amorphous As50Sb7Te43; r2SCAN with HSE06's shift (remark: a learned potential made the glass); index of refraction at 1550 nm 4.596
Si12Te88 glass; r2SCAN with HSE06's shift (remark: a learned potential made the glass); index of refraction at 1550 nm 4.280
Ge43Si8Te25Se24 glass; r2SCAN with HSE06's shift (remark: a learned potential made the glass); index of refraction at 1550 nm 3.863
Sb25Ge10Se55S10 glass; r2SCAN with HSE06's shift (remark: a learned potential made the glass); index of refraction at 1550 nm 2.910